DFT results

| compound | space group | system | method | remark | result |
|---|---|---|---|---|---|
| ZrSiO4 | P2, monoclinic | - | GGA-PBE | doubtful | harmonic average of the effective mass of holes over crystal directions 2.905 m_0 |
| GeSiO4 | F222, orthorhombic | - | r2SCAN meta-GGA | doubtful | harmonic average of the effective mass of holes over crystal directions 2.422 m_0 |
| PtGeO3 | Cc, monoclinic | - | RPBE | - | harmonic average of the effective mass of holes over crystal directions 1.857 m_0 |
| In2Al2As3Sb | Pmm2, orthorhombic | - | GGA-PBEsol | doubtful | harmonic average of the effective mass of holes over crystal directions 0.090 m_0 |
| PbBr2 | Pnma, orthorhombic | two-dimensional (2D) nanosheet, 3 layers | r2SCAN+rVV10 | - | harmonic average of the effective mass of holes over crystal directions 1.187 m_0 |
| YScTaNbO8 | P2, monoclinic | - | r2SCAN+D3(BJ)-ATM | doubtful | harmonic average of the effective mass of holes over crystal directions 2.208 m_0 |
| TlInTe5 | I-4, tetragonal | - | LDA (VWN) | - | harmonic average of the effective mass of holes over crystal directions 0.196 m_0 |
| ZnSiN2 | R3m | - | GLLB-SC | - | harmonic average of the effective mass of holes over crystal directions 0.864 m_0 |
| Zn4Te3Se | P-43m, cubic | - | DFT-LDA | - | harmonic average of the effective mass of holes over crystal directions 0.171 m_0 |
| Ba2SrPbSn4O12 | I4/mmm, tetragonal | - | GGA-PBEsol | doubtful | harmonic average of the effective mass of holes over crystal directions 1.080 m_0 |
| La4AgAuCu2Se8 | P2 | - | PBEsol+D3(BJ) | - | harmonic average of the effective mass of holes over crystal directions 0.839 m_0 |
| SnSSe | P21/m, monoclinic | - | PBE+D3(BJ) | - | harmonic average of the effective mass of holes over crystal directions 0.494 m_0 |
| AlIn5WO12 | P1, triclinic | - | r2SCAN meta-GGA | doubtful | harmonic average of the effective mass of holes over crystal directions 3.105 m_0 |
| BiSbSe2Te | R-3m, rhombohedral | - | PBEsol+D3 | - | harmonic average of the effective mass of holes over crystal directions 0.126 m_0 |
| Sn4SeS7 | P3m1 | - | PBE+D3 | - | harmonic average of the effective mass of holes over crystal directions 0.749 m_0; VRH shear modulus G 20.97 GPa; isotropic Young's modulus in the Voigt–Reuss–Hill (VRH) scheme 51.88 GPa; C11 118.3 GPa; C12 30.02 GPa |
| InAl2GaO6 | Cm, monoclinic | - | GGA-PBE | - | harmonic average of the effective mass of holes over crystal directions 3.248 m_0 |